Calculated properties

Calculations on Ti₃N₂ (P3̄m1, no. 164) with r2SCAN meta-GGA yield a C_abs/V of a small sphere in water (400–700 nm) of 18 μm²/μm³ and a C_abs/V of a small sphere in water (700–1350 nm) of 4.6 μm²/μm³.
Calculations on C₁₆H₃₀N₂NiO₁₀ (P1̄, no. 2) with HSE06 hybrid DFT yield a computed Eg^dir of 4.69 eV.